Calculated properties

| crystal | symmetry | system | functional | average nearest-neighbour interatomic distance [Å] | geometric slab thickness excluding atomic radii [Å] | shortest nearest-neighbor distance [Å] |
|---|---|---|---|---|---|---|
| HfMoN2 | P-6m2 | (11-20) surface, 5.4 Å film | r2SCAN | 2.102 | 4.406 | 2.007 |